Al₀.₇₅Sc₀.₂₅N:Gd (12.5 cat%), layered hexagonal structure with the layers fixed flat, stress-free, one quasi-random Al30Sc12Gd6N48 cell | GGA-PBEsol (remark: not checked against measurements) | energy relative to the wurtzite phase: 95.3 meV per formula unit
layered hexagonal (held flat) GaN with Zn on 8.33% of the cation sites and Si on 8.33% of the cation sites, stress-free, one quasi-random Ga40Zn4Si4N48 cell | GGA-PBEsol (remark: not checked against measurements) | energy relative to the wurtzite phase: 433.3 meV per formula unit
rock salt GaN with Zr on 12.5% of the cation sites and compensating vacancies on 4.17% of the cation sites, stress-free, one quasi-random Ga40Zr6N48 cell | GGA-PBEsol (remark: the same calculation in r2SCAN+rVV10 missed its lab check) | energy relative to the wurtzite phase: 549.8 meV per formula unit
AlN:Gd (41.7 cat%), layered hexagonal structure with the layers fixed flat, stress-free, one quasi-random Al28Gd20N48 cell | HSE06 on r2SCAN+rVV10 geometries (remark: not checked against measurements) | energy relative to the wurtzite phase: 190.1 meV per formula unit
cubic rocksalt (B1) GaN with calcium and zirconium substituting 16.7% and 16.7% of the cations, respectively, stress-free, one quasi-random Ga32Ca8Zr8N48 cell | r2SCAN+rVV10 (remark: this method missed its lab check) | energy relative to the wurtzite phase: 367.3 meV per formula unit
layered hexagonal (held flat) Zn0.67Mg0.33O with Y on 8.33% of the cation sites and compensating vacancies on 4.17% of the cation sites, stress-free, one quasi-random Zn26Mg16Y4O48 cell | r2SCAN+rVV10 (remark: not checked against measurements) | energy relative to the wurtzite phase: 39.9 meV per formula unit
scandium-doped AlN, rocksalt phase, doping level 50% of cation sites, stress-free, one quasi-random Al24Sc24N48 cell | r²SCAN (remark: the same calculation in r2SCAN+rVV10 missed its lab check) | energy relative to the wurtzite phase: 39.4 meV per formula unit
zinc blende AlN with Er on 50% of the cation sites, stress-free, one quasi-random Al24Er24N48 cell | r²SCAN (remark: not checked against measurements) | energy relative to the wurtzite phase: 152.5 meV per formula unit
rock salt Ga0.75Sc0.25N with B on 12.5% of the cation sites, stress-free, one quasi-random Ga30Sc12B6N48 cell | GGA-PBEsol (remark: the same calculation in r2SCAN+rVV10 missed its lab check) | energy relative to the wurtzite phase: 402.9 meV per formula unit
zinc blende AlN with Zn on 16.7% of the cation sites and Si on 16.7% of the cation sites, stress-free, one quasi-random Al32Zn8Si8N48 cell | HSE06 on r2SCAN+rVV10 geometries (remark: not checked against measurements) | energy relative to the wurtzite phase: 5.1 meV per formula unit
lutetium-doped AlN, rocksalt phase, doping level 25% of cation sites, stress-free, one quasi-random Al36Lu12N48 cell | r²SCAN (remark: the same calculation in r2SCAN+rVV10 missed its lab check) | energy relative to the wurtzite phase: 339.4 meV per formula unit
zb-AlN:Sc with Sc on 8.33% of cation sites, stress-free, one quasi-random Al44Sc4N48 cell | r2SCAN+rVV10 (remark: not checked against measurements) | energy relative to the wurtzite phase: 60.4 meV per formula unit